First-principles data

- Ni3Pt4(11-20) slab in R3, no. 146, terminated by Ni over Pt, Ni and Pt: DFT (r2SCAN) vacuum work function 4.7 eV